Calculated properties

CaGa2O4 in Ama2, #40
functional: HSE06
calculated least direct gap: 4.36 eV
calculated band gap with spin-orbit coupling: 4.37 eV

C10H14AgNO6S in P21
functional: HSE06
calculated least direct gap: 3.17 eV
calculated band gap with spin-orbit coupling: 3.16 eV